| Crystal | Space group | Case | Theory | Remark | Result |
|---|---|---|---|---|---|
| α-quartz silicon(IV) oxide | P3$_2$21 | Te atom occupying an O lattice site, net spin 2 μB at charge +2 and 1 μB at charge +1, in a metastable form at charge +2 | hybrid DFT (HSE06) | such values missed their lab check | ΔE$_{rel}$ at q = +2, initial geometry q = +1 2.25 eV; ΔE$_{rel}$ at q = +1, initial geometry q = +2 1.69 eV |
| beta-trisilicon tetranitride | - | interstitial Rh atom, net spin 1 μB at charge +2 and 2 μB at charge +1 | DFT (r2SCAN) | from an extrapolated curve; such values missed their lab check | ΔE$_{rel}$ at q = +2, initial geometry q = +1 0.74 eV; Huang–Rhys factor on the q = +2 potential energy surface, starting from the q = +1 structure 12 |